Formula & Space group & Functional & Result \\
\hline
CuTaO$_3$ & R$\bar{3}$c & DFT (r2SCAN) & enthalpy of formation -2.24 eV atom⁻¹ \\
sodium ferrite & P4$_1$2$_1$2 & r²SCAN+U & max. AM spin splitting 0.26 eV; mean altermagnetic spin-splitting energy ⟨ΔE⟩ 0.026 eV; energy gain of the most stable altermagnetic configuration over the lowest non-altermagnetic one 131.5 meV per magnetic atom \\